Calculated properties

At the scalar-relativistic LDA level, an isolated Hf⁰–Bi⁰ atom pair (lowest electronic state found, head-on collision, by centre-of-mass energy) (remark: not checked against measurements) shows a distance of closest approach at 300 eV of 1.029 Å, a distance of closest approach at 1000 eV of 0.782 Å and a distance of closest approach at 3000 eV of 0.590 Å.